DFT results

## titanium(II) oxide, (10-11)-oriented film, approximately 7 Å thick, with Se on the outermost O sites
HSE03 results
calculated band gap Eg: 0.00 eV